Crystal  Space group  System  Functional  Work function φ [eV]
AuCu2  I4_1/amd  (001)-oriented surface, 5.7 Å film  PBEsol  4.93
ordered LaGa0.5Al2.5  Amm2  (010)-oriented surface, 9.9 Å film  N12  3.21